Compound & Symmetry & Case & Theory & Remark & Hole effective mass mh* harmonically averaged over directions [m_e] \\
\hline
C8H12O4 & P-1 & 4 GPa & rVV10 & doubtful & 2.147 \\